Computed values

polar Pca2₁ Hf0.5Zr0.5O2 with cation-site Y and anion-site H fractions of 6.25% and 3.12% respectively, stress-free, one SQS (Hf15Zr15Y2O62H2), homogeneous switching, polar layers become spacers and spacers become polar by r2SCAN+rVV10 (remark: the band's highest image may be no saddle; another path to the same state is lower) -> average volume per cation in the transition-state structure 36.58 Å³, calculated bandgap (at the transition state) 4.9 eV
carbon on the oxygen site with added hydrogen near the interface of a-HfO2 on a-InGaZnO4, in the amorphous InGaZnO4, 1.0 Å away from interface 2 by HSE06 (remark: one site in one model) -> total spin magnetic moment (q = 0) 1 μB, maximum Hirshfeld spin moment on a single atom (C), charge state 0 0.57 μB
rupture of the silicon–oxygen bond of the low-k organosilicate model compound Si(OSiH3)2(CH3)-OSiH3 by H3PO4 in an aqueous medium, 3 additional explicit H₂O, etchant at 1 mol L⁻¹, associative reaction path by LC-ωPBE-D3(BJ)/SMD//B3LYP-D4 (remark: this method missed its lab check) -> lg(k/s⁻¹) per bond from Eyring theory at 25 °C and c(etchant) = 1 mol/L -1.9
bixbyite In2O3 (Ia-3), N on O's site next to a vacancy of In, charge +1, spin 1/2, on the In site with 6 O at a mean 2.19 Å, about C1 symmetry, nucleus: In with 6 O at 2.11 to 2.39 Å, 3.55 Å from the atom with the most spin by r2SCAN on HSE06 geometries (remark: this charge is never the stable one) -> CQ(¹¹⁵In) 258 MHz, net unpaired spin inside the atomic Voronoi polyhedron 0.003 electrons
hydroxylated α-Al2O3(0001) (15.3 bridging OH nm⁻²), reaction O-H* + O-W(NtBu)2(NMe2)* → (O)2W(NtBu)2* + HNMe2 (later ligand exchange; following O-H* + W(NtBu)2(NMe2)2 → O-W(NtBu)2(NMe2)* + HNMe2; the grafted W is bonded to one O and two OH of the surface), 1.37 nm² supercell by r2SCAN+rVV10 (remark: this method missed its lab check on barriers; other bonds change too; the path ends above the lowest product, and the step's own rise may be far lower) -> effective barrier with desorption included (largest climb from any state to a later one along the reaction path) 1.70 eV
reaction Sc(Me-amd)3* → Sc(Me-amd)2* + Me-amd* on Al/Sc-terminated Al3Sc(111) precovered with 2.0 Me-amd per nm², 2.03 nm² cell, Me-amd: N,N'-dimethylacetamidinate by RPBE//rev-vdW-DF2 (remark: the layer rearranges into a higher form than its reference, and a lower one may exist; it binds differently on the clean surface) -> ΔEa,app (covered − clean), with gas-phase reference states 3.26 eV
aqueous-phase Si–C scission by OH⁻ in the SiF3-CH2CH2SiH3 cluster model of SiC or SiCO, 3 additional explicit H₂O, etchant at 1 mol L⁻¹, associative reaction path by DLPNO-CCSD(T)/CBS//B3LYP-D4 plus ωB97M-V/SMD solvation (remark: this method missed its lab check) -> largest free energy barrier at 25 °C measured from the reactants or any preceding minimum 150.4 kJ/mol, lg(k/s⁻¹) per bond from Eyring theory at 25 °C and c(etchant) = 1 mol/L -13.5
Si(111):Cl with a single Cl on every topmost Si atom, surface Si atom (bonded to 3 Si, and to F of the adsorbate; 5.4 Å below the adsorbate-free surface's top heavy atom) beside reacted F2 (split into 2 × F (on Si)), coverage = 0.87/nm2 by r2SCAN on r2SCAN+rVV10 geometries (remark: other products may be lower) -> ground-state Bader charge of Si 0.60 e, Q_Bader of Si (final state, incl. core-hole charge) -0.41 e
vacuum-separated ZrO2 (111) slab containing 6 cation layers and constructed from the monoclinic structure (space group P21/c), 2 substitutional Al (Zr site, second cation layer) and 1 V_O per 49 Å² supercell, clean slab by r2SCAN+rVV10 (remark: not checked against measurements) -> reaction energy for Al doping from corundum with monoclinic ZrO2 as the by-product 1.129 eV per Al, vacuum-level offset of the doped film minus that of the undoped film (dopant-side face relative to the opposite face) -0.16 eV
Ru(0001), with a quarter layer of O in hcp hollows (2×2), band of the antisymmetric deformation of CH3 bonded to Ru (mixed with the antisymmetric deformation of CH3 bonded to In; 2 modes per cell) at the reacting site after the step InMe3 → InMe2* + Me*, 1.0 nm² cell by r2SCAN+rVV10 (remark: the product may have lower forms) -> relative contribution of the named vibration to the band 60 %
rutile GeO2 (P4_2/mnm), nitrogen interstitial defect (N(i)) by HSE06 (remark: a lower state may be missing; a further charge may be stable; this method missed its lab check) -> most positive thermodynamically stable charge state 3 e
adsorbate-free AlN(10-10), ordered monolayer of the carboxylic acid C13H26O2 (R-COOH → RCOO* + H*, R = dodecyl, H* on a surface anion) by rev-vdW-DF2 (remark: this kind of calculation missed its lab check) -> surface coverage that minimizes the energy per molecule (out of 2.59, 3.24 and 4.32) 3.24 molecules/nm²